Computed values

When Li2AlBSe4 [I-4] is calculated with hybrid DFT (HSE06), the lowest q = 0 optical phonon frequency ν_opt (minus sign if imaginary) is 84.64 cm-1.
When Ta4FeCo [I422] (+4.5% shear strain between [110] and [001]) is calculated with DFT (r2SCAN), the lowest q = 0 optical phonon frequency ν_opt (minus sign if imaginary) is 86.32 cm-1.
We ran GFN1-xTB (tight binding) on SnGeSi [P-3m1] (+5.4% shear strain between [11-20] and [1-100]) and found that its lowest q = 0 optical phonon frequency ν_opt (minus sign if imaginary) is 33.00 cm-1.
When VIr2Rh [P4/mmm] (-1% biaxial strain in the (110) plane) is calculated with DFT (PBEsol), the lowest q = 0 optical phonon frequency ν_opt (minus sign if imaginary) is 126.7 cm-1.
When Ga3AlAs3Sb [R3m] (+2.4% shear strain between [0001] and [1-100]) is calculated with GFN1-xTB (tight binding), the lowest q = 0 optical phonon frequency ν_opt (minus sign if imaginary) is 15.11 cm-1.
We ran hybrid DFT (HSE06) on PdAuZn [I4mm, #107] (biaxial ε_∥ = +1.5%, (001) plane) and found that its lowest q = 0 optical phonon frequency ν_opt (minus sign if imaginary) is 101.3 cm-1.
When La2CCl2 [P-3m1, #164] (in the Gd2CCl2 lattice) is calculated with r2SCAN+D3(BJ), the lowest q = 0 optical phonon frequency ν_opt (minus sign if imaginary) is -230.2 cm-1.
When Ag6Zn [C2/m, #12] is calculated with DFT (PBEsol), the lowest q = 0 optical phonon frequency ν_opt (minus sign if imaginary) is 68.95 cm-1.
We ran DFT (r2SCAN) on Zr3Mg2 [R-3m, #166] (in the Ti3Mg2 lattice) and found that its lowest q = 0 optical phonon frequency ν_opt (minus sign if imaginary) is 108.0 cm-1.
We ran EAM (force field) on TaTiMo10 [P-1, #2] and found that its lowest q = 0 optical phonon frequency ν_opt (minus sign if imaginary) is 121.0 cm-1.
When CdSnCl6 [R-3, #148] is calculated with SevenNet-l3i5 (machine-learned potential), the lowest q = 0 optical phonon frequency ν_opt (minus sign if imaginary) is 51.70 cm-1.
We ran DFT (r2SCAN) on CsNO2 [Cm] and found that its lowest q = 0 optical phonon frequency ν_opt (minus sign if imaginary) is 56.72 cm-1.
When chalcopyrite BeGeN2 (biaxial ε_∥ = +1.6%, (100) plane) is calculated with DFT (PBEsol), the lowest q = 0 optical phonon frequency ν_opt (minus sign if imaginary) is 251.2 cm-1, the average lattice thermal conductivity at 300 K is 72.38 W m-1 K-1, the κ_lat ⊥ c at 300 K is 68.14 W m-1 K-1, the lattice contribution to the c-axis thermal conductivity at 300 K is 80.85 W m-1 K-1 and the κ_l,avg (300 K, no isotope scattering) is 88.00 W m-1 K-1.
We ran SevenNet-l3i5 (machine-learned potential) on NaInAs2O7 [C2] and found that its lowest q = 0 optical phonon frequency ν_opt (minus sign if imaginary) is 54.56 cm-1.
When CuGa2AsS2 [I-4m2] (-1% uniaxial strain along [100]) is calculated with DFT (r2SCAN), the lowest q = 0 optical phonon frequency ν_opt (minus sign if imaginary) is 73.02 cm-1.
We ran hybrid DFT (HSE06) on BaCd2PtSi [I4mm, #107] and found that its lowest q = 0 optical phonon frequency ν_opt (minus sign if imaginary) is 73.57 cm-1.
When IrGa2 [Immm, #71] is calculated with MACE-MPA-0 (machine-learned potential), the lowest q = 0 optical phonon frequency ν_opt (minus sign if imaginary) is 89.07 cm-1.
We ran DFT (r2SCAN) on Na3ClF2 [P-3m1, #164] and found that its lowest q = 0 optical phonon frequency ν_opt (minus sign if imaginary) is 111.9 cm-1.
When FeCd2Ag [P4/mmm, #123] is calculated with DFT (r2SCAN) (remark: doubtful: the differences between the cells may be largely numerical noise or rounding), the lowest q = 0 optical phonon frequency ν_opt (minus sign if imaginary) is 51.12 cm-1.
When NiAl4Ge [P4/mmm, #123] is calculated with hybrid DFT (HSE06), the lowest q = 0 optical phonon frequency ν_opt (minus sign if imaginary) is 124.9 cm-1.
We ran MACE-MPA-0 (machine-learned potential) on YCo2Ge2 [I4/mmm, #139] (biaxial ε_∥ = -1.5%, (001) plane) and found that its lowest q = 0 optical phonon frequency ν_opt (minus sign if imaginary) is 103.4 cm-1.
We ran DFT (PBEsol) on SrNiCuGa [R3m, #160] and found that its lowest q = 0 optical phonon frequency ν_opt (minus sign if imaginary) is 70.03 cm-1, its phonon contribution to the basal-plane electrical resistivity at 300 K is 8.549 micro-ohm cm, its c-axis electron-phonon resistivity at 300 K is 42.80 micro-ohm cm, its e-ph coupling constant is 0.319 and its electron mean free path at 300 K is 10.04 nm.
We ran MACE-MPA-0 (machine-learned potential) on L12 MnPt3 (biaxial ε_∥ = -1%, (111) plane) and found that its lowest q = 0 optical phonon frequency ν_opt (minus sign if imaginary) is 114.4 cm-1.
When CdBiSbF8 [Cm, #8] (in the MgBiSbF8 lattice) is calculated with PET-MAD-S 1.6+D3(BJ) (machine-learned potential), the lowest q = 0 optical phonon frequency ν_opt (minus sign if imaginary) is 37.67 cm-1.
We ran PET-OMat-S (machine-learned potential) on ordered Mg0.2Cd0.6Zn0.2Te [R3m, #160] and found that its lowest q = 0 optical phonon frequency ν_opt (minus sign if imaginary) is 20.89 cm-1, its average lattice thermal conductivity at 300 K is 3.737 W m-1 K-1, its κ_lat ⊥ c at 300 K is 4.051 W m-1 K-1 and its κ_l,avg (300 K, no isotope scattering) is 3.801 W m-1 K-1.
We ran PET-OMat-S (machine-learned potential) on scheelite-type barium tungstate [I41/a, #88] and found that its lowest q = 0 optical phonon frequency ν_opt (minus sign if imaginary) is 59.16 cm-1.
When ordered Sr2Zn0.5Mg0.5 [P4/mmm, #123] is calculated with HSE12s, the lowest q = 0 optical phonon frequency ν_opt (minus sign if imaginary) is 40.14 cm-1.
We ran MACE-MPA-0 (machine-learned potential) on PbCd3S4 [Cm, #8] and found that its lowest q = 0 optical phonon frequency ν_opt (minus sign if imaginary) is 26.16 cm-1.
We ran DFT (PBEsol) on W2MoSi2C5 [P3m1] and found that its lowest q = 0 optical phonon frequency ν_opt (minus sign if imaginary) is 46.74 cm-1.
We ran MACE-MPA-0 (machine-learned potential) on LaAg2Al2 [I4/mmm] (+2% uniaxial strain along [110]) and found that its lowest q = 0 optical phonon frequency ν_opt (minus sign if imaginary) is 55.48 cm-1.
We ran HSE06+D3(BJ) on CN6O [Pnma, #62] (8 GPa) and found that its lowest q = 0 optical phonon frequency ν_opt (minus sign if imaginary) is 49.30 cm-1.
When VNiSi [P63/mmc, #194] is calculated with DFT (PBEsol), the lowest q = 0 optical phonon frequency ν_opt (minus sign if imaginary) is 30.39 cm-1.